With r2SCAN, we obtain for a complex of N substituting for As and Mg substituting for Ga (N_As–Mg_Ga) in gallium monoarsenide (charge -1, C3v symmetry, local vibrational mode: the 3rd highest of 3) a fractional contribution of the defect's magnesium atom to the kinetic energy of the mode of 0.52, a fraction of the mode's kinetic energy on a Ga atom 2.03 Å from the defect's N atom (largest fraction among 3 such atoms) of 0.07, a kinetic energy fraction of the mode localized on the 2nd largest contributor of the 3 Ga neighbors at 2.03 Å from the defect N of 0.07, a mode KE fraction on one Ga at 2.03 Å from defect N (3rd highest of 3 values) of 0.07, a fractional contribution of the defect's nitrogen atom to the kinetic energy of the mode of 0.06 and a fraction of the mode's kinetic energy on an As atom 2.62 Å from the defect's Mg (largest fraction among 3 such atoms) of 0.04.
Calculations on CCO(ads) → CO(ads) + C(ads) on mixed-terminated (Al/Ru) RuAl(110) with harmonic transition-state theory on r2SCAN+rVV10//rev-vdW-DF2 (remark: the same calculation in rev-vdW-DF2 missed its lab check on barriers; the slab's lower magnetic state isn't used) yield a lg(k_fwd/s⁻¹) at 200 °C of 10.3, a lg(k_fwd/s⁻¹) at 300 °C of 10.8, a lg(k_fwd/s⁻¹) at 400 °C of 11.2 and a log₁₀(k_−1/s⁻¹), reverse step, per site with θ = 1 for each reacting adsorbate, T = 300 °C of -1.3.
Calculations on lanthanum-doped monoclinic HfO2, S.G. P21/c, 6.25% cation-site doping, O-site vacancies 1.56% compensating and 1.56% uncompensated (σ = 0, single SQS configuration, Hf30La2O62) with LDA (remark: not checked against measurements) yield a total energy relative to the ferroelectric orthorhombic phase (Pca21) of -20.3 meV per formula unit.
With HSE06, we obtain for a complex of a substitutional Sn impurity and a substitutional Mg impurity (Sn_C–Mg_C) in diamond (carbon) (charge -1, spin 1/2, about C1 symmetry, nucleus: C with 4 C at 1.51 to 1.55 Å, 2.26 Å from the atom with the most spin) an isotropic ¹³C hyperfine coupling constant of 30.8 MHz, a dipolar part of the ¹³C hyperfine interaction, (A∥ − A_iso)/2 of 1.93 MHz, a local spin population from Voronoi analysis of 0.021 electrons, an integrated s spin density inside the atomic PAW sphere of 0.004 electrons and a local p-channel spin population (PAW-sphere projection) of 0.008 electrons.